Calculated properties

| Formula | Symmetry | System | Theory | Remark | Result | experimental value |
|---|---|---|---|---|---|---|
| Ba3B2As4 | P2_12_12_1 | at p = 2 GPa | HSE06@PBE | - | computed bandgap energy 1.69 eV | - |
| FeBiAsS | P4/nmm | - | PBE | - | density of states within about 0.2 eV of the Fermi energy 0.562 states/eV per atom; spin polarization near EF -46.14 %; maximum spin magnetic moment on a single atom 2.033 μ_B | - |
| ordered W0.5Mo0.5O3 | P2_1/m | 0% unlike-species pairs, P21/m ordering | PBE | doubtful: it includes the strain energy of another functional's geometry | formation energy per atom -2.01 eV per atom | - |
| ReFeS4 | P2/m | - | PBEsol | - | density of states within about 0.2 eV of the Fermi energy 0.320 states/eV per atom | - |
| ordered Al0.75Ga0.25Sb0.5As0.5 | Fmm2 | - | PBE | - | wavenumber of the lowest-lying optical phonon at the Brillouin zone centre (negative if imaginary) 71.97 cm-1 | - |
| AlGaO3 | R32 | -1% (0001) biaxial strain | MACE-MPA-0 (machine-learned potential) | - | volume per atom 9.2 Å³ per atom | - |
| Au (gold) | - | - | r²SCAN+D3(BJ) | - | single-crystal elastic constant C44 31.98 GPa; Poisson's ratio (Hill) 0.437; longitudinal wave velocity of the polycrystalline aggregate 3.220 km s⁻¹; polycrystalline transverse sound velocity 1.075 km s⁻¹; elastic Debye temperature θD 141.0 K | C44 42 GPa (cubic, single crystal, 296.5 K), Poisson's ratio 0.422 (cast), longitudinal speed of sound 3.25 km/s, transverse speed of sound 1.2 km/s (approximate), Debye temperature 178 K (fcc, 298 K, calorimetric) |
| SnGeSi4O12 | C2 | -2% (001) biaxial strain | PET-OMat-S (machine-learned potential) | - | volume per atom 13.7 Å³ per atom | - |
| ordered Ge0.5Si0.5O2 | Pc | +3% (001) biaxial strain | CHGNet 0.3.0 (machine-learned potential) | - | volume per atom 16.3 Å³ per atom | - |
| CoRe6Mo | P-6m2 | - | SCAN | doubtful: it includes the strain energy of another functional's geometry | formation energy per atom 0.10 eV per atom | - |
| ordered Sn0.2Si0.8C | R3m | +2.4% (11-20) biaxial strain | PET-OMAD-S+D3(BJ) (machine-learned potential) | - | ΔE vs. the undeformed cell 18.76 meV per atom; mean in-plane stress (negative in compression) 10.79 GPa | - |
| Al3CuCo2W2 | Pmmm | +1.5% (100) biaxial strain | PET-OMat-S (machine-learned potential) | doubtful: it relaxed to a cell whose proportions differ from the given one's by over 8% | volume per atom 13.6 Å³ per atom | - |
| AlGa2PAs2 | Cm | +1% (001) biaxial strain | GFN1-xTB (tight binding) | - | ΔE vs. the undeformed cell 1.465 meV per atom; mean in-plane stress (negative in compression) 1.005 GPa | - |
| AlInO3 | P6_3/mmc | - | PBEsol | - | wavenumber of the lowest-lying optical phonon at the Brillouin zone centre (negative if imaginary) 91.03 cm-1; mean clamped-ion dielectric constant 3.954; zero-frequency electronic refractive index (directional average) 1.988; birefringence Δn (ne − no) -0.052 | - |
| ordered PbS0.5Se0.5 | - | sheet | PBEsol | - | lattice parameter along the a axis 4.251 Å; b lattice parameter 4.256 Å; mean nearest-neighbour (NN) spacing 2.725 Å; thickness between the outermost atoms 2.778 Å; shortest Se–neighbor distance in the first coordination shell 2.778 Å; maximum distance from Se to its first-shell neighbors 3.019 Å | - |
| WMo | Cmme | +0.8% biaxial strain in the (001) plane | PBEsol | - | wavenumber of the lowest-lying optical phonon at the Brillouin zone centre (negative if imaginary) 105.6 cm-1 | - |
| TiSnPb2Se6 | Pmm2 | - | PBE | - | density of states within about 0.2 eV of the Fermi energy 0.146 states/eV per atom | - |
| Zr3Hf3N8 | R-3m | - | PET-OMat-S (machine-learned potential) | - | G_VRH 72.60 GPa; Hill Young's modulus EH 194.3 GPa; single-crystal elastic constant C11 310.0 GPa; single-crystal elastic constant C12 153.8 GPa; single-crystal elastic constant C13 134.0 GPa; single-crystal elastic constant C33 336.2 GPa | - |
| WIrO5 | Amm2 | +1.6% (001) biaxial strain | r²SCAN | - | total magnetic moment per atom 0.00 μ_B/atom | - |
| In4O4SSe | Pmmm | (001) in-plane biaxial strain of +2%, no out-of-plane cell relaxation | PBE | doubtful | density of states within about 0.2 eV of the Fermi energy 0.036 states/eV per atom | - |
| ordered Sc0.25Ga0.25Al0.5N | Pm | - | GW (G0W0@PBE) | - | computed bandgap energy 4.24 eV | - |
| HfTiZr2O8 | I-42m | +1% biaxial strain in the (100) plane | PBEsol | - | volume per atom 11.0 Å³ per atom | - |
| Cd2EuSb2 | P-3m1 | at p = 6 GPa | r²SCAN | doubtful | density of states within about 0.2 eV of the Fermi energy 0.118 states/eV per atom; spin polarization near EF 81.18 % | - |
| AlB3N2P2 | - | sheet, biaxial in-plane strain ε = +1.5% | PET-OMat-S (machine-learned potential) | - | ΔE vs. the undeformed cell 5.979 meV per atom; mean in-plane stress (σxx + σyy)/2 (negative in compression) 3.043 N/m | - |